Compound	Space group	Case	Theory	γ_surf [J m⁻²]
FeB-type LaSi	Pnma	(101) surface	r2SCAN	1.04
B2 Ru3 Th1	P6/mmm	(11-21) facet	r2SCAN	2.04